First-principles data

compound  space group  system  functional  remark  mean electron effective mass [m_e]
monoclinic Hf2ZrS4Se2  Cm, No. 8  sheet, 1 layer  r2SCAN+D3(BJ)  doubtful  0.44